Computed values

K₂CuBr₃ in Pnma, neutral K self-interstitial, vs. pure elements, 48 atoms/cell / optB88-vdW (remark: doubtful: it includes the strain energy of another functional's geometry) / formation enthalpy: 0.92 eV
Hf₄ZnInN₂ in P-6m2, neutral N vacancy, vs. pure elements, 32 atoms/cell / DFT-r2SCAN (remark: doubtful) / formation enthalpy: 4.65 eV
Sr₃Pd₂As₃ in P2₁/m, neutral Pd vacancy, vs. pure elements, 32 atoms/cell / optB88-vdW (remark: doubtful: it includes the strain energy of another functional's geometry) / formation enthalpy: 0.79 eV
Ca₂MgPt₇P₃ in I-4m2, neutral P vacancy (4-fold site), vs. pure elements, 26 atoms/cell / DFT-HSE06 (remark: doubtful: it includes the strain energy of another functional's geometry) / formation enthalpy: 2.89 eV
Ca2Zn3Ga4Si in P-4m2, neutral Ga-on-Zn antisite (4-fold site), 30-atom cell, from the pure elements / DFT-r2SCAN / formation enthalpy: 0.12 eV
BaPt4In in F-43m, neutral Pt vacancy, 24-atom cell, from the pure elements / PET-MAD-S 1.6 (machine-learned potential) / formation enthalpy: 0.87 eV
ordered Ge₀.₅Si₀.₅NbSb in P-4m2, neutral Ge self-interstitial, vs. pure elements, 24 atoms/cell / AM05 (remark: doubtful: it includes the strain energy of another functional's geometry) / formation enthalpy: 4.60 eV
ordered Ga₀.₇₅Al₀.₂₅P₀.₅Sb₀.₅ in Pm, neutral Sb vacancy (next to 1 Al and 3 Ga), vs. pure elements, 32 atoms/cell / SevenNet-l3i5 (machine-learned potential) / formation enthalpy: 1.74 eV
SrCo₄O₈ in R-3m, neutral Co vacancy (site 2 of 2), vs. pure elements, 26 atoms/cell / AM05 (remark: doubtful: it includes the strain energy of another functional's geometry) / formation enthalpy: 4.88 eV
SrLaPSe in R3m, neutral Sr self-interstitial, vs. pure elements, 28 atoms/cell / DFT-HSE06 (remark: doubtful: it includes the strain energy of another functional's geometry) / formation enthalpy: 3.82 eV
Y₄SiPTe₂ in P2/m, neutral Te vacancy (site 1 of 2), vs. pure elements, 32 atoms/cell / DFT-r2SCAN / formation enthalpy: 4.19 eV
Mg3ZnGa4 in P-1, neutral Ga-on-Zn antisite, 32-atom cell, from the pure elements / DFT-r2SCAN / formation enthalpy: -0.11 eV
MgPdGa in I4mm, neutral Pd-on-Ga antisite, vs. pure elements, 27 atoms/cell / DFT-r2SCAN / formation enthalpy: -0.30 eV
ordered Ga₀.₁₂₅Al₀.₈₇₅N in Amm2, neutral N vacancy (site 1 of 6), vs. pure elements, 48 atoms/cell / DFT-HSE06 (remark: doubtful: it includes the strain energy of another functional's geometry) / formation enthalpy: 4.76 eV
WPd₆Zn in P4/mmm, neutral Zn vacancy, vs. pure elements, 32 atoms/cell / DFT-PBEsol / formation enthalpy: 2.33 eV
Cu₃Sn in I4/mmm, neutral Sn vacancy, 32-atom supercell, Sn-rich conditions / PET-OMat-S (machine-learned potential) / formation enthalpy: 1.16 eV